First-principles data

When the reaction SiH3* + H* → SiH2* + H2(g) (elimination from an adsorbed fragment; the group's H leaves with the other site's H) at two neighbouring top atoms (C-SiH3 and C-H) on otherwise H-terminated 4H-SiC(000-1) (0.98 nm² surface cell) is calculated with RPBE//r2SCAN+rVV10 (remark: not checked against measurements), the reaction energy (to the separated products) is 1.62 eV, the reaction energy (to the adsorbed products, before desorption) is 1.66 eV and the desorption energy of the gaseous product is -0.04 eV.
We ran r2SCAN+rVV10 on the etch step (*Si)2(*SiH)Si(OH) + H2O(g) → (*Si)2Si(OH)2 + *SiH2 (H2O breaking the Si-Si dimer bond) on Si(100)(2×1)-H, one H atop each dimer atom (surface unit cell of 1.18 nm²) and found that its Si-O distance at the transition state (a bond that the reaction forms) is 1.92 Å, its Si-H distance at the transition state (a bond that the reaction forms) is 2.28 Å, its O-H distance at the transition state (a bond that the reaction breaks) is 1.00 Å, its Si-Si distance at the transition state (a bond that the reaction breaks) is 3.10 Å and its lower bound on the transition state's imaginary frequency is 229 cm-1.
When a Zn atom (bonded to 4 O at 1.85 to 2.13 Å) in a-InGaZnO (In:Ga:Zn = 2:2:1) (pristine structure from quench run 6) is calculated with r2SCAN with semicore states (remark: such values missed their lab check; a learned potential made the glass), the quadrupole coupling C_Q of ⁶⁷Zn is -32.0 MHz.
We ran optB88-vdW//rev-vdW-DF2 on the reaction AlH3(N(CH3)3)* → AlH3* + N(CH3)3* on W(110) (remark: this method puts whole depositions too far uphill) and found that its reaction energy (each species adsorbed separately) is 0.48 eV.
When a Si atom (in H5Si2; bonded to 3 H and Si) of reacted Si2H6 (split into H5Si2 (on O) and H (on Si)) on dehydrated a-SiO2 (strained, exposed Si sites, 1.4 free OH nm⁻²) (θ = 0.69 nm⁻²) is calculated with PBEsol ΔSCF on r2SCAN+rVV10 geometries (remark: its lab check passed, but had no case like this; one small patch, and a learned potential made the glass; the surface is metastable, as it has a lower form; other products may be lower), the core-level Si 2p3/2 binding energy (from the vacuum level of the adsorbate-free surface, calibrated to one measured line) is 105.81 eV and the core-level Si 2p3/2 binding-energy shift (relative to the substrate's own line) is -2.76 eV.
When a Co_In center in ordered In0.75Al0.25As (P-43m, no. 215) (ordered phase of the alloy) is calculated with r2SCAN+rVV10 (remark: this charge state isn't settled), the distance from the Co atom to its nearest neighbour, As (charge 0) is 2.39 Å and the displacement of the Co atom from the lattice site (charge 0) is 0.01 Å.
When a C atom (bonded to 2 H and 2 C; C-C 1.52 Å; one of 3 alike) of intact adsorbed HexSH on O(2×1)/Mo(110) with threefold-hollow adsorption at θ_O = 0.5 (θ = 0.89 nm⁻²) is calculated with r2SCAN ΔSCF on r2SCAN+rVV10 geometries (remark: its lab check passed, but had no case like this; at best metastable, as a reacted form is lower; the hole is probably overscreened in this small cell), the core-level C 1s binding energy (from the Fermi level, calibrated to one measured line) is 284.58 eV.
We ran r2SCAN+rVV10 on the reaction Ru(EtCp)2 → C14H17Ru* + H* (by C-H scission; Ru(EtCp)2 = bis(ethylcyclopentadienyl)ruthenium) at a full inhibitor layer of pivalic acid (bound by tBuCOOH → C5H9O2* + ½ H2; 3.4 per nm²), less one molecule per cell, on bare (111) face of copper (1.48 nm² surface unit cell) (remark: the inhibitors move aside, over an unknown barrier) and found that its reacting C-H distance at the transition state is 1.74 Å, its reacting H-Cu distance at the transition state is 2.18 Å and its reacting C-Cu distance at the transition state is 1.99 Å.
When CHCCHC/Rh(111) is calculated with r2SCAN+rVV10//rev-vdW-DF2 (remark: the same calculation in rev-vdW-DF2 missed its lab check; the slab's lower magnetic state isn't used), the formation energy (against CH4(g) and H2(g)) is 4.73 eV.
When SiCl2I* dissociation to SiClI* + Cl* over the Ru/Si-terminated CsCl-type RuSi(110) slab is calculated with r2SCAN+rVV10//rev-vdW-DF2 (remark: the same calculation in rev-vdW-DF2 missed its lab check; the saddle has no imaginary mode on a rigid slab), the activation barrier from the adsorbed reactant is 0.87 eV.
When the reaction P=O + HF → P(F)-OH of one molecule with one P=O bond in BPSG (Si28B6P4O75 model, Si:B:P = 14:3:2) (at one 1.45 Å bond picked as typical, with the attacked P bonded to O at 1.45, O at 1.57, O at 1.57 and O at 1.58 Å, and the double bond's O to P at 1.45 Å, the 2nd of 2 such, at the transition state) is calculated with r2SCAN+rVV10 (remark: the glass is a bond-switching model), the Bader charge of the attacked P is 3.76 e, the Bader charge of the double bond's O is -1.42 e, the Bader charge of the molecule's F is -0.78 e and the Bader charge of the transferred H is 0.68 e.
We ran r2SCAN + transition-state theory with r2SCAN vibrations on atomic Al adsorbed on the Al/Cu-terminated surface of (100)-oriented C2/m CuAl (ideal bulk cut, most stable termination, unit cell with β = 125°) (remark: this method missed its lab check on pure metals' adatoms; a lower path may exist; this ideal face wouldn't be stable in equilibrium) and found that its log10 of the defect's own diffusion coefficient in cm²/s at 300 °C (across [0-10]) is -10.4, its log10 of the surface mass-transport diffusivity δD in cm³/s at 100 °C (across [0-10], stoichiometric crystal) is -28.1, its log10 of the surface mass-transport diffusivity δD in cm³/s at 300 °C (across [0-10], stoichiometric crystal) is -21.3 and its log10 of the surface mass-transport diffusivity δD in cm³/s at 400 °C (across [0-10], stoichiometric crystal) is -19.5.
We ran scalar-relativistic r2SCAN on a two-atom system of uncharged Ca and Rb in free space (lowest-lying electronic state obtained) and found that its energy of the next electron configuration found above the lowest (3 Å apart) is 0.27 eV, its energy of the next electron configuration found above the lowest (3.25 Å apart) is 0.05 eV, its energy of the next electron configuration found above the lowest (3.5 Å apart) is 0.16 eV and its energy of the next electron configuration found above the lowest (3.75 Å apart) is 0.32 eV.
When one He atom in amorphous AlN (at one cell's bottleneck, in a ring of 5 Al and 5 N atoms, centred 1.12 Å from the nearest atom of the undisturbed glass, closest contact He to N 2.02 Å) is calculated with r2SCAN+rVV10 (remark: a learned potential made the glass; bonds of the glass change), the length of the hop over the barrier is 2.6 Å, the largest net move of an atom of the glass in the hop over the barrier is 1.1 Å, the barrier of that single hop from its shallower side (at coarser settings) is 0.18 eV and the barrier of that single hop from its deeper side (at coarser settings) is 1.54 eV.
We ran transition-state theory on optB88-vdW//r2SCAN+rVV10 on the reaction O-H* + SiMe3(NMe2) → O-SiMe3* + HNMe2 (SiMe3(NMe2) = (dimethylamino)trimethylsilane) on OH-terminated wurtzite ZnO(0001) with a bridging hydroxyl density of 5.6 nm⁻² (10 Pa gas pressure, 1.08 nm² cell) (remark: r2SCAN+rVV10 missed its lab check on sticking probabilities; a lower path may exist; includes a rearrangement of the surface; the polar slab has an unscreened field; with estimated vibrations) and found that its log10 of the rate constant of the reaction from the adsorbed state in s⁻¹ (250 °C) is 3.8.
When the etch step (*N)2(*NH)Si(CH3) + H2O(g) → (*N)2Si(CH3)(OH)···*NH2 (H2O adding across the Si-N back bond (to *NH)) on β-Si3N4(0001) with 6.0 NH2 and 6.0 NH per nm² (1.50 nm² cell) is calculated with rev-vdW-DF2//r2SCAN+rVV10 (remark: not checked against measurements), the adsorption energy before reaction (negative if bound) is -0.47 eV and the reaction energy (from the separated reactants to the product) is 1.11 eV.
We ran LAK on r2SCAN geometries on an O atom (bonded to 3 In and 1 Zn; 2.61 Å from the defect) at interstitial H (charge -1; as H on metal; nearest metals In at 1.9 Å, In at 1.9 Å, In at 2.1 Å, In at 3.0 Å and In at 3.2 Å) in amorphous In-Zn oxide (In:Zn = 5:1) (remark: such values missed their lab check; a learned potential made the glass; usually not the lowest form at this charge) and found that its quadrupole coupling C_Q of ¹⁷O is -1.38 MHz.
When an O atom (neighbours Ga at 1.89 Å (which has 4 O), Ga at 1.90 Å (4 O), Ga at 1.97 Å (4 O); 3.83 Å from the defect) at an O vacancy (charge +2; the missing O was bonded to 2 In and 1 Ga; nearest metals In at 2.5 Å, Ga at 3.0 Å, In at 3.0 Å, Zn at 3.1 Å and In at 3.3 Å) in InGaZnO4 (amorphous, low density, 5.53 g/cm³) is calculated with LAK with a full core hole on r2SCAN geometries (remark: such values missed their lab check; a learned potential made the glass), the shift of the onset of the O K-edge absorption (relative to the same atom without the defect) is 0.67 eV and the shift of the centroid of the O K-edge absorption (relative to the same atom without the defect) is 0.04 eV.
When wurtzite AlN alloyed with Sc at 16.7% of the cation sites ((0001) epitaxial film, +3% biaxial strain, alloy modeled by one Al40Sc8N48 SQS) is calculated with PBEsol (remark: the same calculation in r2SCAN+rVV10 missed its lab check), the optical permittivity perpendicular to c is 5.07 and the optical permittivity along c is 5.37.
When the hydrated C5H12NO2S⁺ ion in solution (singlet, protonated at amine N and carboxyl O; ligand, in any protonation state: L-methioninate) is calculated with ωB97M-V/SMD//B3LYP-D4 with no outer waters, the intrinsic atomic orbital charge on the most negative donor atom is -0.57 e and the intrinsic atomic orbital charge on the most positive H is 0.440 e.
When the etch step (*Ge)2(*GeH)GeH + H2O(g) + H2O(g) → (*Ge)2(*GeH)Ge(OH) + H2(g) + H2O(g) (H2O replacing H, with a second H2O as the proton's relay) on Ge(100)-(2×1), with one H on each dimer atom (1.28 nm² cell) is calculated with HSE06-D3(BJ)//r2SCAN+rVV10 with a CCSD(T) cluster correction (remark: r2SCAN+rVV10 missed its lab check on barriers), the activation barrier (from the adsorbed state) is 2.16 eV, the transition-state energy (relative to the separated reactants) is 1.58 eV, the reverse barrier (from the adsorbed products) is 2.02 eV and the overall barrier (largest rise from any state to a later one, desorption included) is 2.16 eV.
When an In atom (neighbours O at 2.02, 2.05, 2.14, 2.25, 2.43 and 2.46 Å; nearest metal Ga at 3.09 Å; 3.33 Å from the defect) at interstitial H (charge 0; as H on metal; nearest metals Zn at 1.7 Å, Zn at 1.9 Å, Zn at 2.7 Å, In at 3.0 Å and Zn at 3.1 Å) in a-InGaZnO (In:Ga:Zn = 3:1:2) is calculated with r2SCAN (remark: a learned potential made the glass; the structure isn't a minimum in HSE06; this method's Ga and In couplings were 30 to 70% too small in two measured radicals; the isotropic part lacks core polarization; this form is never the stable one in HSE06), the isotropic ¹¹⁵In hyperfine coupling is -18.3 MHz, the principal ¹¹⁵In hyperfine value (smallest in size) is -17.6 MHz, the principal ¹¹⁵In hyperfine value (middle in size) is -18.6 MHz and the principal ¹¹⁵In hyperfine value (largest in size) is -18.7 MHz.
We ran HSE06 on r2SCAN geometries on zinc-blende SiC (3C, F-43m) containing 7.6×10²⁰ Te atoms/cm³ in place of 1.56% of the C atoms (periodic neutral impurities, r2SCAN lattice of the undoped host, spin-orbit coupling neglected) (remark: not checked against measurements) and found that its shift of the valence band edge on doping (aligned at the host's cores) is 0.028 eV, its spectral weight kept by the valence band edge is 91 %, its share of the valence band edge on Te is 7.7 %, its shift of the conduction band edge on doping (aligned at the host's cores) is -0.177 eV, its spectral weight kept by the conduction band edge is 97 % and its share of the conduction band edge on Te is 2.5 %.
When MoOF4 adsorbed on amorphous MoO3 with 4.1 OH per nm² (a model of molybdenum's native oxide) (1.46 nm² cell) is calculated with rev-vdW-DF2//r2SCAN+rVV10 (remark: not checked against measurements; one patch of a glass that a learned potential made), the molecular adsorption energy (negative if bound) is -0.84 eV.